Calculations on Ga3N2P [P31m] with vdW-DF-cx (remark: doubtful: it includes the strain energy of another functional's geometry) yield an energy of formation of -0.42 eV per atom.
Calculations on In2GaAl3P6 [C222] with PET-MAD-S 1.6 (machine-learned potential) yield an energy of formation of -0.56 eV per atom.
With PET-OMAD-S (machine-learned potential), we obtain for Ga6As5N [P31m] an energy of formation of -0.28 eV per atom.
Calculations on NaAuGeSe2 [P2/c] with MACE-MPA-0 (machine-learned potential) yield an energy of formation of -0.43 eV per atom.
With rev-vdW-DF2, we obtain for ZrNb2N3 [P4/nmm] (remark: doubtful: it includes the strain energy of another functional's geometry) an energy of formation of -1.44 eV per atom.
With rev-vdW-DF2, we obtain for NbSn2S2Se4 [P3m1] (remark: doubtful: it includes the strain energy of another functional's geometry) an energy of formation of -0.53 eV per atom.
With r2SCAN+D3(BJ)-ATM, we obtain for ScPd4ZnGa2 [P4/mmm] an energy of formation of -0.74 eV per atom.
With DFT (LDA), we obtain for KNa2CuO2 [I4/mmm] (remark: doubtful: it includes the strain energy of another functional's geometry) an energy of formation of -1.28 eV per atom.
Calculations on In2S3 [C2/m] with DFT (LDA) yield an energy of formation of -0.66 eV per atom. In the lab, In2S3 (I41/amd) shows a formation enthalpy of -355.6 kJ/mol (298 K).
With DFT (PBEsol), we obtain for TiFe4Au [F-43m] (remark: doubtful) an energy of formation of -0.17 eV per atom.
With N12, we obtain for Ba3Se2Te [P-3m1] an energy of formation of -1.81 eV per atom.
Calculations on SrBi2Sc2O7 [R32] with DFT (PBEsol) yield an energy of formation of -2.36 eV per atom.